According to SCAN, SnHf3O8 [P3m1] has a hole eff. mass (directional harmonic avg.) of 1.742 m_e.

According to GGA-PBE, orthorhombic NaOH (+5.4% shear strain between [100] and [010]) (remark: doubtful) has a hole eff. mass (directional harmonic avg.) of 1.421 m_e.

At the LDA level, KBiHf2O6 [Fm-3m] (remark: doubtful) shows a hole eff. mass (directional harmonic avg.) of 1.500 m_e.

At the r2SCAN+D3(BJ) level, montroydite (HgO) [Pnma] (+2.25% shear strain between [001] and [100]) shows a hole eff. mass (directional harmonic avg.) of 1.260 m_e, an energy relative to the unstrained structure of 0.313 meV per atom and a shear stress τ of 0.268 GPa.

At the LDA level, ZnCdGaAl3O8 [R3m] (+0.75% biaxial strain in the (0001) plane) (remark: doubtful) shows a hole eff. mass (directional harmonic avg.) of 1.550 m_e.

At the PBE+D3 level, Au2PbS3 [Cc] (+0.5% uniaxial strain along [010]) shows a hole eff. mass (directional harmonic avg.) of 0.386 m_e.

According to r²SCAN, In7P5As2 [C2] (C2 order with 48% unlike pairs) has a hole eff. mass (directional harmonic avg.) of 0.129 m_e.

At the LDA level, Sn2HfS5Se [P3m1] shows a hole eff. mass (directional harmonic avg.) of 0.543 m_e.

According to RPBE, Ba2TiSnO6 [P4/mmm] (+3% biaxial strain in the (001) plane) (remark: doubtful) has a hole eff. mass (directional harmonic avg.) of 1.162 m_e.

At the GGA-PBE level, CdSnO3 [R32] (-1.6% biaxial strain in the (11-20) plane) (remark: doubtful) shows a hole eff. mass (directional harmonic avg.) of 1.646 m_e.

At the r²SCAN level, Mg2ZnO3 [P-3m1] (+0.8% uniaxial strain along [0001]) shows a hole eff. mass (directional harmonic avg.) of 1.105 m_e, an energy relative to the unstrained structure of 0.587 meV per atom and a longitudinal stress in uniaxial tension (+) or compression (−) of 2.516 GPa.

According to GGA-PBE, ordered Ge0.25Si0.75O2 [Cmmm] (+0.8% biaxial strain in the (001) plane) has a hole eff. mass (directional harmonic avg.) of 1.349 m_e.